Computed values

bare a-Al2O3, reacted EtOH (split into C2H5O (on Al) and H (on O)), coverage 0.90 × 10¹⁴ cm⁻² by r2SCAN on r2SCAN+rVV10 geometries (remark: one small patch, and a learned potential made the glass; other products may be lower) → change in vacuum level on adsorption (after minus before) -0.25 eV
AlN(0001), with three F for every four top Al atoms, intact adsorbed AlCl3, coverage 1.00 per nm² by r2SCAN on r2SCAN+rVV10 geometries (remark: the slab has an unscreened polarization field; partly dissociated, with a bond stretched by over 18%; at best metastable, as a reacted form is lower; a bond of the surface opens) → change in vacuum level on adsorption (after minus before) 0.86 eV
hydroxyl-terminated wurtzite ZnO(0001) with bridging OH at a surface density of 5.6 nm⁻², intact adsorbed MoF6, coverage 0.92 × 10¹⁴ cm⁻² by r2SCAN on r2SCAN+rVV10 geometries (remark: the slab has an unscreened polarization field; partly dissociated, with a bond stretched by over 18%; a bond of the surface opens) → change in vacuum level on adsorption (after minus before) 2.56 eV
(101)-oriented α-cristobalite SiO2 with a single-silanol surface concentration of 4.9 × 10¹⁴ cm⁻², intact adsorbed SiMe3(OH), coverage 0.61 × 10¹⁴ cm⁻² by r2SCAN on r2SCAN+rVV10 geometries → change in vacuum level on adsorption (after minus before) -0.38 eV